DFT results

Q: What does DFT (LDA) give for a 2D sheet of Pb2SeTe?
A: The hole mass (harmonic mean over directions) is 0.134 m_e.